With AM05, we obtain for a neutral Ge-on-Mo antisite (site 2 of 3) in Nb6Mo5Ge (space group C2/m) (24-atom cell) an electronic density of states near the Fermi level (within about 0.4 eV) of 0.616 states/eV per atom. Calculations on the neutral point defect Al_Mg in orthorhombic Al₂InMgSr (space group Imm2, orthorhombic) (supercell of 25 atoms) with HSE06 yield an electronic density of states near the Fermi level (within about 0.4 eV) of 0.226 states/eV per atom. Calculations on orthorhombic Hf₂PtSi₃ (space group Fmmm, orthorhombic) with optPBE-vdW yield an electronic density of states near the Fermi level (within about 0.4 eV) of 0.339 states/eV per atom. With PBEsol, we obtain for monoclinic Co₆Cu₅Ru (space group Pm, monoclinic) an electronic density of states near the Fermi level (within about 0.4 eV) of 0.999 states/eV per atom, a spin polarization P close to the Fermi level of -45.80 % and a maximum site-projected spin moment of 1.700 μ_B. With PBEsol, we obtain for the point defect Ni_Cu in hexagonal Cu₂InMg (space group P6₃/mmc, hexagonal) (substituted fraction x = 1/12) an electronic density of states near the Fermi level (within about 0.4 eV) of 0.310 states/eV per atom. With SCAN+rVV10, we obtain for the neutral point defect Ni_Ga in hexagonal CaGaNi₂ (space group P6₃/mmc, hexagonal) (supercell of 32 atoms) an electronic density of states near the Fermi level (within about 0.4 eV) of 0.645 states/eV per atom. With LDA, we obtain for the neutral point defect V_S (site 3 of 4) in monoclinic MoNbS₂Se₂ (space group Pm, monoclinic) (supercell of 24 atoms) an electronic density of states near the Fermi level (within about 0.4 eV) of 0.541 states/eV per atom. Calculations on the neutral point defect V_Sn (site 1 of 2) in rhombohedral Se₄Sn₃ (space group R3̄m, rhombohedral) (supercell of 28 atoms) with HSE06 yield an electronic density of states near the Fermi level (within about 0.4 eV) of 0.341 states/eV per atom. With PBEsol, we obtain for the neutral point defect Sr_Ca in tetragonal CaCu₂Sr₂ (space group P4/mbm, tetragonal) (supercell of 30 atoms) an electronic density of states near the Fermi level (within about 0.4 eV) of 0.635 states/eV per atom. With HSE06, we obtain for Pb substituting for Ga in MgLaPd2Ga (space group I-4m2) (1 in 5) an electronic density of states near the Fermi level (within about 0.4 eV) of 0.485 states/eV per atom. With HSE06, we obtain for cubic C₂₇LaNb₂₆ (space group Fm3̄m, cubic) an electronic density of states near the Fermi level (within about 0.4 eV) of 0.300 states/eV per atom. With r2SCAN, we obtain for the point defect Cl_Te (site 1 of 2) in tetragonal AsLa₄Te₃ (space group I4/mmm, tetragonal) (doped with 8.33% chlorine) an electronic density of states near the Fermi level (within about 0.4 eV) of 0.563 states/eV per atom. With PBEsol, we obtain for a neutral Ta vacancy in Cs2TaBr6 (space group Fm-3m) (36-atom cell) an electronic density of states near the Fermi level (within about 0.4 eV) of 0.537 states/eV per atom. With r2SCAN, we obtain for the neutral point defect V_Y in tetragonal AgLaYZn (space group P4mm, tetragonal) (supercell of 32 atoms) an electronic density of states near the Fermi level (within about 0.4 eV) of 0.841 states/eV per atom. With vdW-DF3-opt2, we obtain for the neutral point defect V_Ge in monoclinic Au₃GeSr (space group C2/m, monoclinic) (supercell of 30 atoms) an electronic density of states near the Fermi level (within about 0.4 eV) of 0.358 states/eV per atom. With WC, we obtain for Zr4PdPt3Ge4 (space group Pm) an electronic density of states near the Fermi level (within about 0.4 eV) of 0.301 states/eV per atom. Calculations on a neutral Mo-on-Rh antisite (site 2 of 3) in Mo2Rh5Co (space group Amm2) (32-atom cell) with PBEsol yield an electronic density of states near the Fermi level (within about 0.4 eV) of 0.809 states/eV per atom. Calculations on Cr4Fe (space group I4/m) with PBEsol yield an electronic density of states near the Fermi level (within about 0.4 eV) of 1.175 states/eV per atom, a spin polarization P close to the Fermi level of 19.44 % and a maximum site-projected spin moment of 1.195 μ_B. Calculations on a neutral C interstitial in BaAu3Si (space group I4mm) (25-atom cell) with r2SCAN+SOC yield an electronic density of states near the Fermi level (within about 0.4 eV) of 0.388 states/eV per atom. With PBEsol, we obtain for orthorhombic C₃Zr₄ (space group Cmmm, orthorhombic) an electronic density of states near the Fermi level (within about 0.4 eV) of 0.428 states/eV per atom. Calculations on tetragonal Ag₃AlCa₂Ga₄ (space group P4̄m2, tetragonal) with HSEsol yield an electronic density of states near the Fermi level (within about 0.4 eV) of 0.356 states/eV per atom. With r2SCAN+rVV10+SOC, we obtain for Zr substituting for Hf (site 3 of 4) in Hf4TaNb3N8 (space group Pm) (1 in 8) an electronic density of states near the Fermi level (within about 0.4 eV) of 0.254 states/eV per atom. With PBEsol, we obtain for the neutral point defect Ge_Si (site 3 of 6) in monoclinic CGe₇Si₈ (space group Cm, monoclinic) (supercell of 32 atoms) an electronic density of states near the Fermi level (within about 0.4 eV) of 0.098 states/eV per atom. With PBEsol, we obtain for triclinic As₃Sb₂TeY₆ (space group P1̄, triclinic) an electronic density of states near the Fermi level (within about 0.4 eV) of 0.228 states/eV per atom. Calculations on the neutral point defect V_Ta (site 2 of 2) in rhombohedral MoNb₂Se₁₀Ta₂ (space group R3m, rhombohedral) (supercell of 45 atoms) with rVV10 yield an electronic density of states near the Fermi level (within about 0.4 eV) of 0.591 states/eV per atom. With mBEEF, we obtain for the point defect Ge_As (next to 2 As and 8 V) in monoclinic As₃V₅ (space group C2/c, monoclinic) (substituted fraction x = 1/12) (remark: doubtful: the average over energy may be far from the value at the Fermi level itself, and can even change the other way) an electronic density of states near the Fermi level (within about 0.4 eV) of 0.703 states/eV per atom. Calculations on the point defect Zr_Pu (next to 6 B, 2 Pu and 12 Rh) in hexagonal B₄Ir₃Pu₂Rh₃ (space group P6/mmm, hexagonal) (substituted fraction x = 1/4) with r2SCAN (remark: doubtful: it relaxed to a cell whose proportions differ from the given one's by over 8%) yield an electronic density of states near the Fermi level (within about 0.4 eV) of 0.640 states/eV per atom, a spin polarization P close to the Fermi level of 56.53 %, a total spin magnetic moment of the cell of 16.88 μ_B and a maximum site-projected spin moment of 4.934 μ_B. With r2SCAN, we obtain for hexagonal Fe₃PW₂ (space group P6₃/mmc, hexagonal) an electronic density of states near the Fermi level (within about 0.4 eV) of 0.680 states/eV per atom, a spin polarization P close to the Fermi level of -12.85 % and a maximum site-projected spin moment of 2.534 μ_B. With r2SCAN+SOC, we obtain for hexagonal Fe₃Hf₂Sn (space group P6₃/mmc, hexagonal) an electronic density of states near the Fermi level (within about 0.4 eV) of 0.521 states/eV per atom, a maximum site-projected spin moment of 2.118 μ_B and a maximum magnitude of the site-projected orbital moment of 0.079 μ_B. Calculations on Sr substituting for La in Mg9LaY2 (space group R-3m) (1 in 4) with AM05 yield an electronic density of states near the Fermi level (within about 0.4 eV) of 0.885 states/eV per atom. Calculations on monoclinic HfSSe₂TeTi (space group Pm, monoclinic) with r2SCAN+D3(BJ) yield an electronic density of states near the Fermi level (within about 0.4 eV) of 0.233 states/eV per atom and a ΔE_mix vs. Pm Hf₂SSe₂Te and Pm Ti₂SSe₂Te of 3.512 meV atom⁻¹. Calculations on Ca4MgGa3 (space group P4/mmm) with r2SCAN+SOC yield an electronic density of states near the Fermi level (within about 0.4 eV) of 0.434 states/eV per atom.